formula; space group; system; method; remark; result
Al₇C₇Ho₂K; P6̄m2, #187; -; r2SCAN; 4f moments left out; total magnetic moment per atom 0.00 Bohr magnetons per atom
GaI; Fm-3m; -; r²SCAN+rVV10; -; total magnetic moment per atom 0.00 Bohr magnetons per atom
Ba₂PtRh; P3̄m1, #164; (101̄0)-oriented surface; r2SCAN; -; surface energy σ 0.60 J m-2
LiO₃Pa; Immm, #71; (010)-oriented surface; r²SCAN+rVV10; perhaps lowered by a distortion; surface energy σ 0.73 J m-2